According to DFT (r2SCAN), AcGaRuO6 (space group P-31c) has a n(Ac 5f) per atom summed over filled states of 0.4, an Ac 5f-band center vs. VBM (occupied states) of -2.63 eV, a n(Ru 4d) per atom summed over filled states of 5.4, a Ru 4d-band center vs. VBM (occupied states) of -4.66 eV, a n(O 2p) per atom summed over filled states of 4.7 and an O 2p-band center vs. VBM (occupied states) of -2.76 eV. According to DFT (r2SCAN), Pd4Au2Ga (space group P1) has a n(Pd 4d) per atom summed over filled states of 9.4, a normalized first moment of the occupied Pd 4d projected density of states about EF of -2.54 eV, a n(Au 5d) per atom summed over filled states of 9.7, a normalized first moment of the occupied Au 5d projected density of states about EF of -4.21 eV, a n(Ga 4s) per atom summed over filled states of 1.2 and a normalized first moment of the occupied Ga 4s projected density of states about EF of -7.04 eV. According to DFT (r2SCAN), Pb3Zn3WO14P2 (space group No. 150) has a n(W 5d) per atom summed over filled states of 3.0, a W 5d-band center vs. VBM (occupied states) of -3.99 eV, a n(P 3p) per atom summed over filled states of 1.0, a P 3p-band center vs. VBM (occupied states) of -5.12 eV, a n(O 2p) per atom summed over filled states of 5.1 and an O 2p-band center vs. VBM (occupied states) of -2.64 eV. According to DFT (r2SCAN), ordered NbIrSn0.5Ge0.5 (space group No. 6) has a n(Nb 4d) per atom summed over filled states of 4.1, a Nb 4d-band center vs. VBM (occupied states) of -2.24 eV, a n(Ir 5d) per atom summed over filled states of 7.9, an Ir 5d-band center vs. VBM (occupied states) of -3.11 eV, a n(Sn 5s) per atom summed over filled states of 1.3 and a Sn 5s-band center vs. VBM (occupied states) of -7.88 eV. At the r2SCAN+rVV10 level, LaCa2LiTe4 (space group No. 10) shows a n(La 5d) per atom summed over filled states of 1.9, a n(La 4f) per atom summed over filled states of 0.2, a La 4f-band center vs. VBM (occupied states) of -1.13 eV, a n(Te 5s) per atom summed over filled states of 1.8, a Te 5s-band center vs. VBM (occupied states) of -10.05 eV and a n(Te 5p) per atom summed over filled states of 5.1. According to DFT (r2SCAN), FeMnNb2 (space group No. 225) has a n(Nb 4d) per atom summed over filled states of 4.3, a normalized first moment of the occupied Nb 4d projected density of states about EF of -2.69 eV, a n(Mn 3d) per atom summed over filled states of 5.9, a normalized first moment of the occupied Mn 3d projected density of states about EF of -1.83 eV, a n(Fe 3d) per atom summed over filled states of 6.8 and a normalized first moment of the occupied Fe 3d projected density of states about EF of -2.21 eV. At the DFT (r2SCAN) level, Bi2Pt2TiMg (space group No. 122) shows a n(Bi 6p) per atom summed over filled states of 3.8 and a normalized first moment of the occupied Bi 6p projected density of states about EF of -3.65 eV. At the DFT (r2SCAN) level, In2Pd7Ba3 (space group No. 166) shows a n(In 5p) per atom summed over filled states of 2.2 and a normalized first moment of the occupied In 5p projected density of states about EF of -3.12 eV. At the DFT (r2SCAN) level, IrRhInO6 (space group No. 163) shows a n(Ir 5d) per atom summed over filled states of 6.3, a normalized first moment of the occupied Ir 5d projected density of states about EF of -4.49 eV, a n(O 2p) per atom summed over filled states of 4.8 and a normalized first moment of the occupied O 2p projected density of states about EF of -4.07 eV. According to r2SCAN+rVV10, Rb3DyBi2S6 (space group C2/m) has a n(S 3p) per atom summed over filled states of 4.9 and a S 3p-band center vs. VBM (occupied states) of -1.68 eV. According to DFT (r2SCAN), La2Ag2Zn3 (space group C2/m) has a n(Zn 3d) per atom summed over filled states of 10 and a normalized first moment of the occupied Zn 3d projected density of states about EF of -7.34 eV. At the DFT (r2SCAN) level, HfNa2Si4O11 (space group No. 15) shows a n(Hf 5d) per atom summed over filled states of 1.7, a Hf 5d-band center vs. VBM (occupied states) of -3.19 eV, a n(Si 3p) per atom summed over filled states of 0.9, a Si 3p-band center vs. VBM (occupied states) of -4.56 eV, a n(O 2p) per atom summed over filled states of 5.2 and an O 2p-band center vs. VBM (occupied states) of -2.64 eV.